Calculated properties

interstitial hydrogen in amorphous indium titanium oxide (In:Ti = 5:1), +1 charge state, OH with O bonded to Ti (2.16 Å) and In×2 (2.20/2.30 Å), d(H···O) = 1.65 Å to the next O by r2SCAN meta-GGA (remark: a learned potential made the glass; this method's wavenumbers just missed their lab check) -> ν_O-H (harmonic) 2916 1/cm, length of the O–H bond 1.005 Å, Bader charge of the hydrogen atom 0.62 e
interstitial hydrogen in amorphous indium tin oxide (In:Sn = 9:1), in charge state -1, bonded as H–O(In)3 with O–In distances 2.17, 2.20, 2.50 Å, next O 1.72 Å from H by r2SCAN meta-GGA (remark: a learned potential made the glass; this method's wavenumbers just missed their lab check) -> ν_O-H (harmonic) 3145 1/cm, length of the O–H bond 0.992 Å, Bader charge of the hydrogen atom 0.60 e
interstitial H in amorphous In-Si oxide (In:Si = 5:1), charge +1, as a hydroxyl whose O is bonded to In at 2.12 Å, In at 2.17 Å, with the next O 1.74 Å from H by r2SCAN meta-GGA (remark: a learned potential made the glass; this method's wavenumbers just missed their lab check) -> ν_O-H (harmonic) 3153 1/cm
interstitial hydrogen in amorphous indium tin oxide (In:Sn = 5:1), in charge state +1, bonded as H–O(In)3 with O–In distances 2.11, 2.19, 2.39 Å, next O 1.48 Å from H by r2SCAN meta-GGA (remark: a learned potential made the glass; this method's wavenumbers just missed their lab check) -> ν_O-H (harmonic) 2503 1/cm, length of the O–H bond 1.028 Å, Bader charge of the hydrogen atom 0.64 e
interstitial hydrogen in amorphous indium tungsten oxide (In:W = 5:1), in charge state +1, bonded as H–O(In)3 with O–In distances 2.14, 2.27, 2.30 Å, next O 1.98 Å from H by r2SCAN meta-GGA (remark: a learned potential made the glass; this method's wavenumbers just missed their lab check) -> ν_O-H (harmonic) 3546 1/cm, length of the O–H bond 0.975 Å, Bader charge of the hydrogen atom 0.61 e
interstitial hydrogen in amorphous tin zinc oxide (Sn:Zn = 1:2), charge -1, hydroxyl O bonded to Zn at 1.92 and 1.97 Å, next O at 1.52 Å from H by r2SCAN meta-GGA (remark: a learned potential made the glass; this method's wavenumbers just missed their lab check) -> ν_O-H (harmonic) 2456 1/cm, length of the O–H bond 1.032 Å, Bader charge of the hydrogen atom 0.62 e
H interstitial in amorphous SnO₂, charge +1, hydroxyl O bonded to Sn at 2.09 and 2.25 Å, next O at 1.69 Å from H by r2SCAN meta-GGA (remark: a learned potential made the glass; this method's wavenumbers just missed their lab check) -> ν_O-H (harmonic) 3215 1/cm, length of the O–H bond 0.991 Å, Bader charge of the hydrogen atom 0.64 e
H_i defect in amorphous Al-Sn-Zn oxide, cation ratio Al:Sn:Zn = 1:2:4, in charge state -1, bonded as H–O(Zn)3 with O–Zn distances 2.07, 2.09, 2.10 Å, next O 2.07 Å from H by r2SCAN meta-GGA (remark: a learned potential made the glass; this method's wavenumbers just missed their lab check) -> ν_O-H (harmonic) 3615 1/cm, length of the O–H bond 0.971 Å, Bader charge of the hydrogen atom 0.58 e
interstitial H in amorphous In-La oxide (In:La = 5:1), charge -1, as a hydroxyl whose O is bonded to In at 2.16 Å, In at 2.20 Å, In at 2.49 Å, with the next O 1.67 Å from H by r2SCAN meta-GGA (remark: a learned potential made the glass; this method's wavenumbers just missed their lab check) -> ν_O-H (harmonic) 3179 1/cm, length of the O–H bond 0.990 Å, Bader charge of the hydrogen atom 0.60 e
interstitial H in amorphous In-W-Zn oxide (In:W:Zn = 3:1:2), charge -1, as a hydroxyl whose O is bonded to Zn at 2.00 Å, Zn at 2.13 Å, W at 2.27 Å, with the next O 1.68 Å from H by r2SCAN meta-GGA (remark: a learned potential made the glass; this method's wavenumbers just missed their lab check) -> ν_O-H (harmonic) 3215 1/cm, length of the O–H bond 0.987 Å, Bader charge of the hydrogen atom 0.61 e
H_i defect in amorphous In-Si-Zn oxide, cation ratio In:Si:Zn = 3:1:2, charge +1, hydroxyl O bonded to In at 2.08 and 2.19 Å, next O at 1.62 Å from H by r2SCAN meta-GGA (remark: a learned potential made the glass; this method's wavenumbers just missed their lab check) -> ν_O-H (harmonic) 3055 1/cm, length of the O–H bond 0.997 Å, Bader charge of the hydrogen atom 0.62 e
interstitial H in amorphous In-Mg-Zn oxide (In:Mg:Zn = 3:1:2), charge +1, as a hydroxyl whose O is bonded to Zn at 2.03 Å, Zn at 2.10 Å, In at 2.30 Å, with the next O 1.71 Å from H by r2SCAN meta-GGA (remark: a learned potential made the glass; this method's wavenumbers just missed their lab check) -> ν_O-H (harmonic) 3201 1/cm, length of the O–H bond 0.991 Å, Bader charge of the hydrogen atom 0.60 e
H_i defect in amorphous In-Ga-Sn oxide, cation ratio In:Ga:Sn = 4:1:1, -1 charge state, OH with O bonded to Ga (2.02 Å) and In×2 (2.17/2.30 Å), d(H···O) = 1.63 Å to the next O by r2SCAN meta-GGA (remark: a learned potential made the glass; this method's wavenumbers just missed their lab check) -> ν_O-H (harmonic) 3169 1/cm, length of the O–H bond 0.990 Å, Bader charge of the hydrogen atom 0.62 e
H_i defect in amorphous In-Sn-Zn oxide, cation ratio In:Sn:Zn = 1:1:1, q = -1, hydroxyl with O–Sn = 2.12 Å and O–In = 2.22 Å, next O at 2.13 Å from H by r2SCAN meta-GGA (remark: a learned potential made the glass; this method's wavenumbers just missed their lab check) -> ν_O-H (harmonic) 3549 1/cm, length of the O–H bond 0.978 Å, Bader charge of the hydrogen atom 0.60 e